Calculated properties

According to HSE06 hybrid DFT, hexagonal KZnAs (#194) has a computed smallest valence-to-conduction band separation at the same k-point of 1.24 eV.
At the r2SCAN meta-GGA level, triclinic Ba₂Mn₃GaGeAs₃ (#1) shows an atomic volume of 24 Å^3/atom.
At the r2SCAN meta-GGA level, tetragonal Ni₃Sb (#139) shows a calculated density of 9.85 g/cc, an energy of cohesion of 4.21 eV atom⁻¹ and a density of states at the Fermi level of 0.779 per eV per atom.
According to Boltzmann transport at a constant relaxation time (r²SCAN's bands fitted to HSE06's, with spin-orbit coupling), cubic Na₃P (#198) (temperature: 600, bands: hse06, doping: 21) has a p-type PF_max (600 K, τ = 10 fs) of 73.3 μW/(cm K²), a doping-optimized p-type power factor along the most favorable axis at 600 K for a 10 fs scattering time of 73.3 μW/(cm K²) and a best-to-worst-axis S²σ ratio at 600 K, at the hole concentration that maximizes the best-axis S²σ of 1.0.